| compound | functional | radius of the largest interstitial hole, to the nearest nucleus [Å] |
|---|---|---|
| (30-34) symmetric tilt boundary about the [1-210] axis in hexagonal close-packed Hf | r²SCAN | 2.24 |